First-principles data

Formula; Space group; Case; Functional; Remark; log₁₀ ceq (dissolved Br atoms per host atom, T = 100 °C); log₁₀ ceq (dissolved Br atoms per host atom, T = 400 °C); log₁₀ ceq (dissolved Br atoms per host atom, T = 800 °C)
IrSi; Pnma; interstitial Br, Br takes a site of Si and pushes that atom out, under 1 bar of Br2, if no compound forms; RPBE on rescaled r2SCAN geometries; "not checked against measurements; the lowest interstitial has a host atom off its site, which may take a high barrier to reach; the small cell strains the interstitial, raising its energy"; -82.8; -47.9; -31.6